DFT results

| compound | system | functional | remark | Cl 2p3/2 binding energy (referenced to the Fermi level, calibrated to one measured line) [eV] |
|---|---|---|---|---|
| clean W(110) surface | Cl atom (bonded to Al) of intact adsorbed AlCl3, coverage 0.88 per nm² | PBEsol ΔSCF on r2SCAN+rVV10 geometries | its lab check passed, but had no case like this; at best metastable, as a reacted form is lower; a charge-transfer final state, so the main line may lie higher | 198.56 |